Simulation summary

| Compound | Space group | Theory | Magnetic moment [μB/atom] |
|---|---|---|---|
| cubic LiPd₆Al | Fm3̄m | r²SCAN | 0.00 |